Simulation summary

Calculations on an O vacancy with added N near the interface of monoclinic HfO2(001) on amorphous SiO2 (0.5 Å into the monoclinic HfO2 from interface 2) with HISS (remark: one site in one model; the same calculation in HSE06 missed its lab check) yield an ε(0/-1) − E_VBM (monoclinic HfO2) of 2.81 eV.